Formula & Symmetry & Method & Remark & Lowest photon energy with direct absorption coefficient α_dir ≥ 1 μm⁻¹ [eV] & Calculated absorption edge offset above Eg [eV] & Lowest photon energy with direct absorption coefficient α_dir ≥ 10 μm⁻¹ [eV] & Direct absorption coefficient at 589 nm [per μm] & Limiting efficiency of a 0.5-micrometre-thick solar cell based on the direct absorption spectrum [%] \\
\hline
triclinic O₁₄P₄Sn₃ & P1̄ & r²SCAN+rVV10 shifted to the HSE06 gap & - & 4.84 & 0.28 & 5.66 & 0.00 & 0.0 \\
orthorhombic BeSeO₃·H₂O & P2₁2₁2₁ & r²SCAN shifted to the HSE06 gap & - & 6.68 & 0.10 & 6.77 & 0.00 & 0.0 \\
orthorhombic CdCsErSe₃ & Cmcm & r²SCAN+rVV10 shifted to the HSE06 gap & 4f levels left out & 3.20 & 0.06 & 3.68 & 0.00 & 2.8 \\
trigonal BaCl₆NaPu & P3̄1c & r²SCAN+rVV10 shifted to the HSE06 gap & - & 5.99 & 2.28 & 6.26 & 0.00 & 0.0 \\
orthorhombic O₄SeSiTb₂ & Pbcm & r²SCAN shifted to the HSE06 gap & 4f levels left out & 3.80 & 0.10 & 3.94 & 0.00 & 0.3 \\
C10H9NO3S & P-1 & r²SCAN+rVV10 shifted to the HSE06 gap & - & 4.56 & 0.02 & 4.80 & 0.00 & 0.0 \\
CuP4S3Br & P-1 & r²SCAN+rVV10 shifted to the HSE06 gap & - & 3.12 & 0.19 & 3.64 & 0.00 & 3.1 \\
trigonal Cl₆NaSmSr & P3̄1c & r²SCAN+rVV10 shifted to the HSE06 gap & 4f levels left out & 6.57 & 0.18 & 6.66 & 0.00 & 0.0 \\
CsBr2F11 & I4/mcm & r²SCAN shifted to the HSE06 gap & - & 4.44 & 0.01 & 4.47 & 0.00 & 0.0 \\
N2O4 & P21/c & r²SCAN+rVV10 shifted to the HSE06 gap & - & 4.49 & 0.28 & 5.07 & 0.00 & 0.0 \\
triclinic C₂₀H₃₂CdN₄O₆S₂ & P1̄ & r²SCAN+rVV10 shifted to the HSE06 gap & - & 4.06 & 0.05 & 4.34 & 0.00 & 0.0 \\
triclinic CdMn₂O₁₄P₄ & P1̄ & r²SCAN+U shifted to the HSE06 gap & - & 3.40 & 0.13 & 4.30 & 0.00 & 1.4 \\
monoclinic BiF₅Mg & C2/c & r²SCAN shifted to the HSE06 gap+SOC & - & 5.81 & 0.18 & 5.86 & 0.00 & 0.0 \\
K2Ga2O(BO3)2 & P321 & r²SCAN shifted to the HSE06 gap & - & 6.05 & 0.35 & 7.08 & 0.00 & 0.0 \\
orthorhombic FeNa₂O₄ & Cmcm & r²SCAN+U shifted to the HSE06 gap & - & 3.38 & 0.22 & 3.43 & 0.00 & 1.7 \\
rhombohedral Cl₆InNaPb₂ & R3 & r²SCAN shifted to the HSE06 gap+SOC & - & 2.99 & 0.15 & 3.85 & 0.00 & 4.4 \\
rhombohedral AcLi₂O₆Pu & R3̄ & r²SCAN shifted to the HSE06 gap & - & 3.44 & 0.07 & 3.53 & 0.00 & 1.5 \\
Rb3Pb2NiF9 & P-3m1 & r²SCAN+U shifted to the HSE06 gap & - & 5.38 & 0.26 & 5.57 & 0.00 & 0.0 \\
triclinic BrClGe & P1̄ & r²SCAN+rVV10 shifted to the HSE06 gap & - & 3.75 & 0.41 & 3.97 & 0.00 & 0.5 \\
rhombohedral Li₃O₈PtSc₃ & R3̄m & r²SCAN shifted to the HSE06 gap & - & 4.57 & 0.61 & 5.54 & 0.00 & 0.0 \\
monoclinic C₁₃H₁₄O₃S₂ & P2₁ & r²SCAN+rVV10 shifted to the HSE06 gap & - & 4.48 & 0.19 & 5.15 & 0.00 & 0.0 \\
scheelite-type O₄RbTc & I4₁/a & r²SCAN shifted to the HSE06 gap & - & 5.04 & 0.11 & 5.10 & 0.00 & 0.0 \\
KCdVCl6 & Cc & r²SCAN+U+rVV10 shifted to the HSE06 gap & - & 3.17 & 0.12 & 5.46 & 0.00 & 0.9 \\
KRaTaS4 & P21/m & r²SCAN+rVV10 shifted to the HSE06 gap & - & 3.80 & 0.26 & 3.96 & 0.00 & 0.3 \\